Computed values

With LAK on r2SCAN geometries, we obtain for a Zn atom (neighbours O at 2.01, 2.03 and 2.07 Å; H at 1.65 Å; nearest metal Zn at 2.63 Å; 1.65 Å from the defect) at an O vacancy holding one H (charge -1; as H on metal; the missing O was bonded to 1 In and 2 Zn; nearest metals Zn at 1.9 Å, Zn at 2.3 Å, Zn at 2.9 Å, In at 2.9 Å and Zn at 3.3 Å) in a-InGaZnO (In:Ga:Zn = 1:1:2) (remark: such values missed their lab check; a learned potential made the glass; it may ionize in a larger cell; metals trap two of the electrons, and in HSE06 such forms are almost never as stable as charge +1; includes a lasting rearrangement of the glass) a ⁶⁷Zn quadrupolar coupling constant C_Q of 37.9 MHz and an EFG tensor asymmetry of 0.46.
With DFT-r2SCAN, we obtain for a Zn atom (with a share of the trapped electrons; neighbours O at 1.88, 2.14 and 2.14 Å; nearest metal In at 2.60 Å; 3.89 Å from the defect) at an O vacancy holding one H (charge -1; as H on metal; the missing O was bonded to 1 In and 2 Ga; nearest metals Ga at 1.6 Å, In at 2.3 Å, Ga at 2.6 Å, Zn at 3.5 Å and Ga at 3.5 Å) in low-density amorphous InGaZnO4 (5.53 g/cm³) (remark: such values missed their lab check; a learned potential made the glass; metals trap two of the electrons, and in HSE06 such forms are almost never as stable as charge +1; includes a lasting rearrangement of the glass) a ⁶⁷Zn quadrupolar coupling constant C_Q of -29.8 MHz and an EFG tensor asymmetry of 0.20.
With HSE06 on r2SCAN geometries, we obtain for a Zn atom (bonded to 4 O; 3.72 Å from the defect) at an O vacancy (charge +2; the missing O was bonded to 1 In and 3 Zn; nearest metals Zn at 1.9 Å, In at 2.6 Å, Zn at 2.7 Å, Zn at 2.7 Å and Zn at 3.1 Å) in amorphous indium-zinc oxide (1:3 In:Zn) (remark: such values missed their lab check; a learned potential made the glass; the sign means little, as η is near 1) a ⁶⁷Zn quadrupolar coupling constant C_Q of -19.3 MHz.
With LAK on r2SCAN geometries, we obtain for a Zn atom (bonded to 5 O at 2.01 to 2.10 Å) in a-InGaZnO (In:Ga:Zn = 1:2:1) (non-defective cell, melt-quench realization 3) (remark: such values missed their lab check; a learned potential made the glass) a ⁶⁷Zn quadrupolar coupling constant C_Q of 18.1 MHz.
Calculations on a Zn atom (bonded to 4 O at 1.96 to 2.05 Å) (the lower in coupling of 2 such) in a-InGaZnO (In:Ga:Zn = 1:1:4) (non-defective cell, melt-quench realization 4) with DFT-r2SCAN (remark: such values missed their lab check; a learned potential made the glass) yield a ⁶⁷Zn quadrupolar coupling constant C_Q of 17.5 MHz and an EFG tensor asymmetry of 0.47.
Calculations on a Zn atom (bonded to 4 O at 1.92 to 1.99 Å) in a-InGaZnO (In:Ga:Zn = 3:1:2) (non-defective cell, melt-quench realization 7) with HSE06 on r2SCAN geometries (remark: such values missed their lab check; a learned potential made the glass) yield a ⁶⁷Zn quadrupolar coupling constant C_Q of 9.4 MHz.
Calculations on a Zn atom (bonded to 4 O; 2.50 Å from the defect) at interstitial H (charge +1; as a hydroxyl; nearest metals Zn at 2.5 Å, Zn at 2.5 Å, Zn at 2.6 Å, Zn at 2.7 Å and Zn at 2.8 Å) in amorphous indium-zinc oxide (1:5 In:Zn) with HSE06 on r2SCAN geometries (remark: such values missed their lab check; a learned potential made the glass; includes a lasting rearrangement of the glass) yield a ⁶⁷Zn quadrupolar coupling constant C_Q of 14.3 MHz.
With HSE06 on r2SCAN geometries, we obtain for a Zn atom (bonded to 5 O; 2.67 Å from the defect) at interstitial H (charge -1; as a hydroxyl; nearest metals Zn at 2.3 Å, Zn at 2.5 Å, Zn at 2.7 Å, In at 2.7 Å and In at 2.8 Å) in amorphous In-Ga-Zn oxide (In:Ga:Zn = 4:2:3) (remark: such values missed their lab check; a learned potential made the glass; it may ionize in a larger cell; metals trap two of the electrons, and in HSE06 such forms are almost never as stable as charge +1) a ⁶⁷Zn quadrupolar coupling constant C_Q of 7.3 MHz.
With LAK on r2SCAN geometries, we obtain for a Zn atom (bonded to 3 O; to 4 O without the defect; 1.36 Å from the defect) at an O vacancy holding one H (charge -1; as H on metal; the missing O was bonded to 1 Ga and 3 Zn; nearest metals Zn at 1.4 Å, Zn at 1.4 Å, Zn at 1.6 Å, Zn at 3.4 Å and Zn at 3.4 Å) in a-InGaZnO (In:Ga:Zn = 1:3:6) (remark: such values missed their lab check; a learned potential made the glass; metals trap two of the electrons, and in HSE06 such forms are almost never as stable as charge +1) a ⁶⁷Zn quadrupolar coupling constant C_Q of 13.3 MHz.
With LAK on r2SCAN geometries, we obtain for a Zn atom (bonded to 4 O at 1.92 to 1.99 Å) in amorphous Ga-Zn oxide (Ga:Zn = 1:5) (defect-free, quenched sample 1) (remark: such values missed their lab check; a learned potential made the glass) a ⁶⁷Zn quadrupolar coupling constant C_Q of 15.6 MHz.
Calculations on a Zn atom (bonded to 4 O; 3.48 Å from the defect) at an O vacancy (charge 0; the missing O was bonded to 3 In and 1 Ga; nearest metals Ga at 1.7 Å, In at 2.2 Å, In at 2.5 Å, In at 2.6 Å and Zn at 3.1 Å) in amorphous In-Ga-Zn oxide (In:Ga:Zn = 1:3:2) with HSE06 on r2SCAN geometries (remark: such values missed their lab check; a learned potential made the glass) yield a ⁶⁷Zn quadrupolar coupling constant C_Q of 28.3 MHz.
With LAK on r2SCAN geometries, we obtain for a Zn atom (bonded to 4 O at 1.94 to 2.08 Å) in amorphous indium-zinc oxide (1:1 In:Zn) (non-defective cell, melt-quench realization 2) (remark: such values missed their lab check; a learned potential made the glass) a ⁶⁷Zn quadrupolar coupling constant C_Q of 22.2 MHz.
Calculations on a Zn atom (bonded to 5 O at 2.00 to 2.30 Å) in amorphous indium-zinc oxide (1:2 In:Zn) (non-defective cell, melt-quench realization 2) with r2SCAN with semicore states (remark: such values missed their lab check; a learned potential made the glass) yield a ⁶⁷Zn quadrupolar coupling constant C_Q of 17.3 MHz.
With LAK on r2SCAN geometries, we obtain for a Zn atom (bonded to 5 O; 2.69 Å from the defect) at interstitial H (charge -1; as a hydroxyl; nearest metals Ga at 2.4 Å, Zn at 2.4 Å, Zn at 2.6 Å, Zn at 2.7 Å and Zn at 2.9 Å) in a-InGaZnO (In:Ga:Zn = 2:1:2) (remark: such values missed their lab check; a learned potential made the glass; metals trap two of the electrons, and in HSE06 such forms are almost never as stable as charge +1; includes a lasting rearrangement of the glass) a ⁶⁷Zn quadrupolar coupling constant C_Q of -20.2 MHz.